Simulation summary

Crystal	Space group	Method	Result
cerium ruthenium germanide (CeRu₂Ge₂)	I4/mmm	DFT (r2SCAN)	unscreened plasma energy of free electrons 3.32 eV; least unscreened plasma energy over polarisations 2.51 eV; lowest plasmon 15.38 eV; sunlight absorbed by an opaque piece 48 %; daylight through a 10 nm film 25 %; width of hyperbolic range 0.00 eV
Y₂Pd₂Ag intermetallic	P4/mbm	DFT (r2SCAN)	unscreened plasma energy of free electrons 3.90 eV; least unscreened plasma energy over polarisations 3.82 eV; lowest plasmon 10.84 eV; plasmonic quality −ε1/ε2 at 633 nm 0.28; sunlight absorbed by an opaque piece 40 %; daylight through a 10 nm film 38 %